First-principles data

Crystal & Case & Theory & Remark & Result \\
\hline
reaction Ru(dmpd)2* + O* → Ru(dmpd)* + CH3C(CH2)CHC(CH2)(CH3)O* on Ru(10-15) & dmpd: 2,4-dimethylpentadienyl & rev-vdW-DF2 & this method puts whole depositions too far uphill & energy change of the surface reaction, each species adsorbed on its own -0.48 eV \\
H-transfer step from adsorbed CH₃CH₂CH₂C to the Ir(111) surface, CH₃CH₂CH₂C* → CH₂CH₂CH₂C* + H* & - & optB88-vdW//rev-vdW-DF2 & not checked against measurements & energy change of the surface reaction, each species adsorbed on its own 0.00 eV \\
α-AlF₃(011̄2) plus one AlF₃ unit & ligand transfer F* + Si(CH3)4 → CH3* + SiF(CH3)3, which hands CH3 to the added Al atom (originally bonded to 5 F), A = 1.92 nm² per surface cell & HSE06-D3(BJ)//r2SCAN+rVV10 & not checked against measurements; the product has a lower form & reaction energy at infinite separation of both reactants and products 0.52 eV; desorption energy (E_des) of the gas-phase product 1.53 eV \\
SiOCH, modeled as methylated amorphous SiO₂ with 2.8 Si-CH₃ and 1.4 OH per nm² & reaction O-H* + SiPh(OMe)3 → O-SiPh(OMe)2* + MeOH (SiPh(OMe)3 = trimethoxy(phenyl)silane), slab cell with a surface area of 1.45 nm² & r2SCAN+rVV10 & not checked against measurements; one patch of a glass that a learned potential made; the slab may have a lower form & reaction energy from the separated reactants to the adsorbed products -1.01 eV; reaction energy including product desorption, relative to the separated reactants -0.57 eV; ΔE_rxn (separated reactants → separated products, surface annealed) -0.73 eV; product desorption energy 0.44 eV \\
the reaction MoF6* + Si* → MoF5* + SiF* on Si-terminated tetragonal MoSi2(112) & - & RPBE//rev-vdW-DF2 & this method puts whole depositions too far uphill; the surface itself rearranges & energy change of the surface reaction, each species adsorbed on its own -0.23 eV \\
*Rh(CH₂CHCH) → *Rh + *CH₂CHCH on Rh(111) & - & rev-vdW-DF2 & this method puts whole depositions too far uphill & energy change of the surface reaction, each species adsorbed on its own 0.42 eV \\
decomposition of chemisorbed or physisorbed SiHCl₃ to surface-bound SiHCl₂ and Cl on Ni/Si-terminated NiSi(111) & - & optB88-vdW//rev-vdW-DF2 & not checked against measurements & energy change of the surface reaction, each species adsorbed on its own -1.38 eV \\
H-transfer step from adsorbed BH₂F to the Mo(321) surface, BH₂F* → BHF* + H* & - & rev-vdW-DF2 & not checked against measurements & energy change of the surface reaction, each species adsorbed on its own -0.53 eV \\